DFT results

At the RPBE level, titanium(IV) oxide in I41/amd (anatase structure, in tension along [001], other stresses relaxed) (remark: past the first instability in r2SCAN) shows a σ_true (tension, ε = 17.5%) of 13.2 GPa, a σ_true (tension, ε = 20%) of 13.5 GPa and a σ_true (tension, ε = 22.5%) of 13.1 GPa. According to RPBE, elemental ruthenium in Fm-3m (in uniaxial strain normal to (110), lateral lattice held) has a σ_true (tension, ε = 1.2%) of 6.34 GPa and a σ_true (tension, ε = 3%) of 14.6 GPa. At the rev-vdW-DF2 level, hafnium(IV) sulfide in P-3m1 (1T polytype, in tension along [0001], other stresses relaxed) shows a σ_true (tension, ε = 1%) of 0.35 GPa, a σ_true (tension, ε = 2.5%) of 0.76 GPa, a σ_true (tension, ε = 5%) of 1.22 GPa, a σ_true (tension, ε = 7.5%) of 1.46 GPa, a σ_true (tension, ε = 8.8%) of 1.55 GPa and a σ_true (tension, ε = 10%) of 1.57 GPa. At the r²SCAN level, ruthenia in P42/mnm (rutile-type structure, in tension along [110], other stresses relaxed) (remark: run without spin, though a magnetic state lies lower at the highest stress; past the first instability in r2SCAN) shows a σ_true (tension, ε = 5%) of 19.8 GPa, a σ_true (tension, ε = 6.2%) of 23.5 GPa, a σ_true (tension, ε = 7.5%) of 26.5 GPa, a σ_true (tension, ε = 8.8%) of 28.3 GPa and a σ_true (tension, ε = 9.4%) of 28.4 GPa. According to r²SCAN, ZrN in Fm-3m (in uniaxial strain normal to (111), lateral lattice held) (remark: past the first instability in r2SCAN) has a σ_true (tension, ε = 18%) of 55.7 GPa, a σ_true (tension, ε = 21%) of 61.7 GPa, a σ_true (tension, ε = 24%) of 66.9 GPa, a σ_true (tension, ε = 27%) of 71.6 GPa, a σ_true (tension, ε = 30%) of 75.6 GPa and a σ_true (tension, ε = 33%) of 78.9 GPa. At the r²SCAN level, ruthenium monoaluminide in Pm-3m (in tension along [210], other stresses relaxed) shows a σ_true (tension, ε = 15%) of 28.5 GPa. According to RPBE, an ordered alloy with Pt substituting for 1 of 16 Cu atoms in copper in Fm-3m (neutral Cu15Pt cell of symmetry Im-3m, in tension along [110], other stresses relaxed) has a σ_true (tension, ε = 10%) of 4.17 GPa. At the RPBE level, Ni3Sn4 in C2/m (Ni3Sn4-type structure, axes b < c < a, β = 105°, in tension along [100], other stresses relaxed) shows a σ_true (tension, ε = 12.1%) of 9.26 GPa, a σ_true (tension, ε = 12.5%) of 9.19 GPa, a σ_true (tension, ε = 13.1%) of 8.91 GPa, a σ_true (tension, ε = 13.8%) of 6.73 GPa and a σ_true (tension, ε = 15%) of 6.71 GPa.